Simulation summary

WSiC2 (space group P3m1), B substituting for Si (site 2 of 2), 1 in 8 by DFT-LDA → near-Fermi-level density of states (DOS, window half-width ≈ 0.4 eV) 0.357 states/eV per atom
tetragonal YNi₂B₂C (yttrium nickel borocarbide) (space group I4/mmm), (100) surface plane, film 5.3 angstroms in thickness by PBE+rVV10L (remark: doubtful: it includes the strain energy of another functional's geometry) → surface energy γ 2.4 J m⁻²
calcite-type GaBO3 (space group R-3c), Ge substituting for Ga, 1 in 8 by r2SCAN meta-GGA → a 4.591 Å, c-axis length 14.31 Å, average distance from the impurity site to the 6 nearest atoms 2.075 Å, atomic volume change ΔΩ/Ω0 1.632 %
rhombohedral ordered GaAs₀.₂Sb₀.₈ (space group R3m), tellurium-for-antimony substitution (site 1 of 4), 6.25% Te substitution by DFT (PBEsol) → a 4.279 Å, c-axis length 52.23 Å, average distance from the impurity site to the 4 nearest atoms 2.735 Å, atomic volume change ΔΩ/Ω0 0.920 %
rhombohedral NaBiS₂ (sodium bismuth sulfide) (space group R3̄m), (112̄0) surface plane, film 6.0 angstroms in thickness by DFT (PBEsol) → surface energy γ 0.7 J m⁻²
rhombohedral YGaO₃ (space group R3c) by DFT-LDA → mean atomic volume 11 Å³ per atom
cubic ZrNbF₆ (space group Fm3̄m), scandium-for-zirconium substitution, 1/4 substitution by r2SCAN meta-GGA → a 8.277 Å, average distance from the impurity site to the 6 nearest atoms 2.063 Å, atomic volume change ΔΩ/Ω0 -1.343 %
monoclinic In₃NAsSb (space group Cm) by PET-MAD-S 1.6 (machine-learned potential) → E_f 0.0 eV/atom